{"formula": "MgO", "sg": "Fm-3m", "case": "Sc on Mg's site next to a vacancy of O, charge 0, spin 1/2, about C2v symmetry, nucleus: Mg with 5 O at 2.10 to 2.12 Å, 4.08 Å from the atom with the most spin", "xc": "HSE", "remark": "the isotropic part lacks core polarization", "isotropic HFCC of magnesium-25 [MHz]": 6.68, "²⁵Mg axial hyperfine parameter b (A∥ = a + 2b) [MHz]": 0.27}